Calculated properties

orthorhombic Cs$_2$TeO$_4$ in Pnma by r2SCAN+rVV10 → formation energy per atom -1.58 eV atom⁻¹
tetragonal InNa$_7$S$_3$ in I4/mmm by DFT (r2SCAN) → formation energy per atom -1.05 eV atom⁻¹
perovskite NiLiH$_3$ by DFT (r2SCAN) → formation energy per atom -0.29 eV atom⁻¹
orthorhombic Th$_2$KSe$_6$ in Immm by r2SCAN+rVV10 → formation energy per atom -1.69 eV atom⁻¹